1. aqueous cleavage of the Ga-N bond of Ga(OH)2(H2O)-NHGa(OH)2(H2O) (a cluster model of GaN) by H2O2 (keeping its O-O bond), 3 additional explicit water molecules, 1 M etchant, pathway in which the metal first binds the incoming group: ωB97M-V/SMD//B3LYP-D4 (remark: this method missed its lab check; includes the metal's uptake of water; the metal may hold too few waters; forms with a further bridge, which can be much lower, were left out) electronic energy of the intermediate relative to the separated reactants (with the bond whole and a new group other than water on the metal) -83.3 kJ/mol, electronic energy of the product complex relative to the separated reactants -90.1 kJ/mol